Calculated properties

Compound & Space group & Case & Theory & Result & measured \\
\hline
ZnHfO3 & Pnma & - & r2SCAN & strong-absorption edge at α = 10 × 10⁴ cm⁻¹ 4.955 eV; reflectivity at 589 nm 13.47 %; optical constant n at 589 nm 2.160; k at 589 nm 0.000; optical constant n at 193 nm 2.741; k at 193 nm 1.136 & - \\
scheelite-type LuVO$_4$ & - & - & MS1 & strong-absorption edge at α = 10 × 10⁴ cm⁻¹ 3.481 eV; reflectivity at 589 nm 18.46 %; optical constant n at 589 nm 2.507; k at 589 nm 0.000; optical constant n at 193 nm 2.083; k at 193 nm 1.208 & - \\
InGa4AlP6 & Pmm2 & - & r2SCAN & strong-absorption edge at α = 10 × 10⁴ cm⁻¹ 2.867 eV; reflectivity at 589 nm 30.21 %; optical constant n at 589 nm 3.440; k at 589 nm 0.019; optical constant n at 193 nm 1.724; k at 193 nm 2.981 & - \\
trigonal Al6 As1 N1 P4 & #156 & P = 2 GPa & PBEsol & strong-absorption edge at α = 10 × 10⁴ cm⁻¹ 3.237 eV; reflectivity at 589 nm 28.61 %; optical constant n at 589 nm 3.293; k at 589 nm 0.141; optical constant n at 193 nm 1.548; k at 193 nm 2.736 & - \\
monoclinic Al1 As8 Ga4 In3 & #6 & - & GW (G₀W₀@r2SCAN) & strong-absorption edge at α = 10 × 10⁴ cm⁻¹ 2.553 eV; reflectivity at 589 nm 32.02 %; optical constant n at 589 nm 3.591; k at 589 nm 0.226; optical constant n at 193 nm 1.655; k at 193 nm 2.885 & - \\
ε-Bi2O3 & Pccn & +2% uniaxial strain along [100] & GW (G₀W₀@r2SCAN) & strong-absorption edge at α = 10 × 10⁴ cm⁻¹ 4.133 eV; reflectivity at 589 nm 15.58 %; optical constant n at 589 nm 2.304; k at 589 nm 0.000; optical constant n at 193 nm 2.458; k at 193 nm 1.532 & unstrained Bi2O3 (monoclinic, P21/c): refractive index 2.45 (at 589 nm, only one index listed) \\
tetragonal Cu1 F1 S1 Sr1 & #129 & under uniaxial strain of -3.6% in the [001] direction & MS2 & strong-absorption edge at α = 10 × 10⁴ cm⁻¹ 3.053 eV; reflectivity at 589 nm 19.53 %; optical constant n at 589 nm 2.583; k at 589 nm 0.043; optical constant n at 193 nm 2.172; k at 193 nm 0.832 & - \\
NaHSe & P4/nmm & on the lattice of NaHS & rev-vdW-DF2 & strong-absorption edge at α = 10 × 10⁴ cm⁻¹ 4.255 eV; reflectivity at 589 nm 14.17 %; optical constant n at 589 nm 2.208; k at 589 nm 0.001; optical constant n at 193 nm 2.428; k at 193 nm 1.877 & - \\
tetragonal Mg1 Te1 & #136 & under uniaxial strain of -1% in the [100] direction & PBEsol & strong-absorption edge at α = 10 × 10⁴ cm⁻¹ 3.299 eV; reflectivity at 589 nm 21.06 %; optical constant n at 589 nm 2.696; k at 589 nm 0.000; optical constant n at 193 nm 1.415; k at 193 nm 2.324 & - \\
ZnCdSbN3 & Cm & - & r2SCAN & strong-absorption edge at α = 10 × 10⁴ cm⁻¹ 2.061 eV; reflectivity at 589 nm 21.86 %; k at 589 nm 0.487; optical constant n at 193 nm 2.256 & - \\
K2RuH6 & P-3m1 & - & PBEsol & strong-absorption edge at α = 10 × 10⁴ cm⁻¹ 2.037 eV; reflectivity at 589 nm 29.43 %; optical constant n at 589 nm 3.234; k at 589 nm 0.634; optical constant n at 193 nm 1.586; k at 193 nm 1.337 & - \\
ZnLa2PbO6 & R-3 & - & PBEsol & strong-absorption edge at α = 10 × 10⁴ cm⁻¹ 2.618 eV; reflectivity at 589 nm 22.19 %; optical constant n at 589 nm 2.779; k at 589 nm 0.069; optical constant n at 193 nm 2.262; k at 193 nm 0.952 & - \\
rhombohedral Ag1 C2 N2 Rb1 & #166 & - & RS-DDH & strong-absorption edge at α = 10 × 10⁴ cm⁻¹ 7.144 eV; reflectivity at 589 nm 3.578 %; optical constant n at 589 nm 1.467; k at 589 nm 0.000; optical constant n at 193 nm 1.674; k at 193 nm 0.000 & - \\
Zr4Au4AlGa3 & P-43m & +2% uniaxial strain along [001] & r2SCANh & strong-absorption edge at α = 10 × 10⁴ cm⁻¹ 1.453 eV; reflectivity at 589 nm 48.19 %; optical constant n at 589 nm 5.276; k at 589 nm 1.161; optical constant n at 193 nm 1.620; k at 193 nm 2.069 & - \\
MgLu2HfO6 & R3 & - & PBEsol & strong-absorption edge at α = 10 × 10⁴ cm⁻¹ 5.067 eV; reflectivity at 589 nm 13.41 %; optical constant n at 589 nm 2.156; k at 589 nm 0.000; optical constant n at 193 nm 2.408; k at 193 nm 0.910 & - \\
β-MoSi$_2$ & - & uniaxial [11-20] strain of -1.5%, laterally clamped & PBEsol & strong-absorption edge at α = 10 × 10⁴ cm⁻¹ 1.236 eV; reflectivity at 589 nm 55.65 %; optical constant n at 589 nm 5.190; k at 589 nm 2.914; optical constant n at 193 nm 2.166; k at 193 nm 3.727 & unstrained MoSi2 (C11b, I4/mmm): refractive index 2.991 (single crystal, at 400 nm, along c, ellipsometry) \\
rhombohedral Br6 Ca2 K1 Tl1 & #146 & same cell size and shape as KTlPb$_2$Br$_6$ & sX-LDA & strong-absorption edge at α = 10 × 10⁴ cm⁻¹ 5.109 eV; reflectivity at 589 nm 8.226 %; optical constant n at 589 nm 1.804; k at 589 nm 0.000; optical constant n at 193 nm 1.941; k at 193 nm 1.158 & - \\
CaSbO3 & R-3 & on the lattice of CaBiO3 & r2SCAN & strong-absorption edge at α = 10 × 10⁴ cm⁻¹ 2.272 eV; reflectivity at 589 nm 23.85 %; optical constant n at 589 nm 2.905; k at 589 nm 0.095; optical constant n at 193 nm 1.795; k at 193 nm 1.275 & - \\
monoclinic As3 Ga7 P2 Sb2 & #8 & - & r2SCAN & strong-absorption edge at α = 10 × 10⁴ cm⁻¹ 2.069 eV; reflectivity at 589 nm 39.19 %; optical constant n at 589 nm 4.282; k at 589 nm 0.518; optical constant n at 193 nm 1.201; k at 193 nm 2.647 & - \\
monoclinic Ge2 In1 La1 O7 & #12 & - & r2SCAN & strong-absorption edge at α = 10 × 10⁴ cm⁻¹ 4.849 eV; reflectivity at 589 nm 9.845 %; optical constant n at 589 nm 1.914; k at 589 nm 0.000; optical constant n at 193 nm 2.297; k at 193 nm 0.524 & - \\
monoclinic Al1 As1 P1 Y1 & #8 & same cell size and shape as SbAlPAs & HSE06 & strong-absorption edge at α = 10 × 10⁴ cm⁻¹ 1.908 eV; reflectivity at 589 nm 36.34 %; optical constant n at 589 nm 3.878; k at 589 nm 0.756; optical constant n at 193 nm 1.534; k at 193 nm 2.273 & - \\
monoclinic Ag3 P11 & #8 & (100) biaxial strain, ε = -2% & HSE06 & strong-absorption edge at α = 10 × 10⁴ cm⁻¹ 2.345 eV; reflectivity at 589 nm 34.92 %; optical constant n at 589 nm 3.878; k at 589 nm 0.202; optical constant n at 193 nm 1.939; k at 193 nm 2.378 & - \\
orthorhombic Al2 O4 Zn1 & #63 & - & r2SCAN & strong-absorption edge at α = 10 × 10⁴ cm⁻¹ 5.965 eV; reflectivity at 589 nm 8.861 %; optical constant n at 589 nm 1.848; k at 589 nm 0.000; optical constant n at 193 nm 2.114; k at 193 nm 0.221 & Al2 O4 Zn1 (Fd-3m): refractive index 1.78 (single crystal, at 589 nm, 298 K) \\
Zn2In2As2SeS & Pm & - & PBE0 & strong-absorption edge at α = 10 × 10⁴ cm⁻¹ 3.186 eV; reflectivity at 589 nm 24.33 %; optical constant n at 589 nm 2.941; k at 589 nm 0.117; optical constant n at 193 nm 2.436; k at 193 nm 2.541 & - \\